formula, space group, system, functional, remark, result
Sc7Co2S2, Imm2, "(010) surface, 6.8 Å film", HSE12s, doubtful: it includes the strain energy of another functional's geometry, E_surf 1.92 J m⁻²
trigonal HfZrO, P3m1, -, v2-sregTM, -, N(E) within ~0.4 eV of EF 0.291 states/eV per atom
hexagonal TaW3N4, P-6m2, "O_N center (next to 3 Ta and 3 W), site fraction 1/16", HSEsol, "doubtful: the cells may differ in a second way, such as a distortion that only some of them made, so their differences needn't come from the stated change", N(E) within ~0.4 eV of EF 0.262 states/eV per atom
FeCoZn, -, "(110) thin film, thickness ≈ 10 Å", GGA-PBEsol, -, a 4.043 Å; cell parameter along the b axis 8.443 Å; avg. NN distance rNN 2.361 Å; vertical distance between the top and bottom atoms 8.425 Å
Cd4ZnSeTe4, I-4m2, -, optPBE-vdW, doubtful: it includes the strain energy of another functional's geometry, E_form -0.46 eV atom⁻¹
tetragonal Mg4MnSTe4(100) surface, I-4, 14.7-Å-thick slab, HISS, -, total magnetic moment per atom 0.50 μB/atom
MgAuZn2, I-4m2, "(100) surface, 8.1 Å film", rev-vdW-DF2, doubtful, work function 4.23 eV
tetragonal K3InBr4(100) surface, I4/mmm, 6.5-Å-thick slab, r²SCAN, -, E_surf 0.11 J m⁻²
orthorhombic NaSnBr3, Cmc21, "two-dimensional structure, layer count 1", r2SCAN+rVV10, -, electron effective mass 0.40 m₀
HfVSe4, P21/m, -, r2SCAN+D3(BJ), -, E_form -1.15 eV atom⁻¹
CoAuSn6, R-3, "Pd substituting for Au, 1 in 4", GGA-PBEsol, -, N(E) within ~0.4 eV of EF 0.548 states/eV per atom
tetragonal Ti8CN4, P-4m2, -, HISS, -, N(E) within ~0.4 eV of EF 0.366 states/eV per atom
orthorhombic SrBaCaNSb, Pmmm, -, PET-OMat-S (machine-learned potential), -, θD from the mean sound velocity 295.0 K
tetragonal Nb2Pd, I4/mcm, -, r²SCAN, -, average volume per atom 17.4 Å³ per atom
trigonal ZrTi2Pt3Si3(11-20) surface, P3m1, 4.2-Å-thick slab, TM, -, work function 3.83 eV
FeN2, Pnnm, "Zn substituting for Fe, 1 in 8", HSE, -, N(E) within ~0.4 eV of EF 0.131 states/eV per atom
LaMnO3, Pnma, "Ni substituting for Mn, 1 in 8", r²SCAN, -, total spin magnetic moment of the cell 29 μB; largest atomic spin magnetic moment 3.715 μB
orthorhombic Li2MgI4, Cmmm, "I_Mg× center, 42-atom cell, μi = μi(pure element)", GGA-PBEsol, -, defect formation energy 4.88 eV
MgCu2-type BaPt2, -, "Cu_Pt center, site fraction 1/16", GGA-PBEsol, -, energy of substitution 1.05 eV
rhombohedral MnC2O6, R-3, -, r2SCAN+rVV10, -, total magnetic moment per atom 0.33 μB/atom
trigonal ordered VSe0.25S1.75, P3m1, -, rVV10, -, theoretical bandgap energy 0.00 eV
rhombohedral CdZn2S2Se, R3m, "Va_Zn× center (next to 3 S and 1 Se), 24-atom cell, μi = μi(pure element)", r2SCAN+D4, -, defect formation energy 3.89 eV
tetragonal SrCu2SiS4, I-42m, "In_Si center, site fraction 1/4", r²SCAN, -, a 6.289 Å; lattice constant c 8.155 Å; mean distance between the dopant and its 4 nearest neighbours 2.417 Å; relative change in mean atomic volume 2.157 %
YAu8Al2, C2/m, "(110) surface, 8.1 Å film", GGA-PBEsol, -, work function 4.93 eV